O on an outer site of N in free-standing monolayer MoSi2N4 was studied in r²SCAN+rVV10 + spin-orbit coupling (remark: depends on the cell's size; such values missed their lab check), where its acceptor ionization energy (0/-1) equals 2.30 eV, its (0/-1) charge transition level below the CBM equals -0.40 eV and its defect level ε(0/-1) with respect to the vacuum level equals -3.17 eV.
Within r²SCAN+rVV10, the reaction Ru(tmm)(CO)3 → C7H5O3Ru* + H* (by C-H scission; Ru(tmm)(CO)3 = tricarbonyl(trimethylenemethane)ruthenium) at a full inhibitor layer of iodoethane (bound by EtI → C2H4* + I* + ½ H2; 2.5 per nm²) on bare Ru(0001) (1.57 nm² cell) (remark: an unconfirmed saddle) is found to have a Bader charge of the reacting Ru atom at the transition state of 0.11 e, a Bader charge of the reacting C atom at the transition state of -0.37 e and a Bader charge of the reacting H atom at the transition state of -0.02 e.